First-principles data

1. SrSn2 (P-3m1), point defect Zn_Sn, 1 of 18 replaced: r2SCAN0 calculated occupied-unoccupied gap 0.000 eV
2. Nb4Ru8Li3In (Pm-3m): optPBE-vdW near-Fermi-level density of states (DOS, window half-width ≈ 0.4 eV) 0.833 states/eV per atom, mixing energy relative to NbRu2Li and NbRu2In in the Fm-3m structure 28.09 meV per atom
3. LiFeCl4 (I-4), (100) surface, 11.1 Å film: DFT-HSE06 conduction band minimum below the vacuum level 5.7 eV
4. (010)-oriented RaS2 surface (C2/c), 9.6 Å thick: HSE12s ionization energy 4.9 eV
5. In8N3As5 (I-4m2), point defect Ge_As (site 1 of 2), 1 of 10 replaced: DFT-r2SCAN near-Fermi-level density of states (DOS, window half-width ≈ 0.4 eV) 0.184 states/eV per atom
6. Ti2Mo3 (R-3m), (11-20) surface, 8.8 Å film: DFT-PBEsol near-Fermi-level density of states (DOS, window half-width ≈ 0.2 eV) 1.002 states/eV per atom
7. (11-20)-oriented Hf2AlN surface (R-3m), 9.5 Å thick: HISS near-Fermi-level density of states (DOS, window half-width ≈ 0.2 eV) 0.301 states/eV per atom
8. Co6BGe2 (P-62m), point defect Ga_Ge, 1 of 6 replaced: MS0 (remark: doubtful: it includes the strain energy of another functional's geometry) substitution energy -0.4 eV